La2YFeRu2Si6 (C2, no. 5)
functional: r2SCAN meta-GGA
average distance d_avg from Fe to the 6 nearest atoms: 2.321 Å
average distance d_avg from Ru to the 6 nearest atoms: 2.445 Å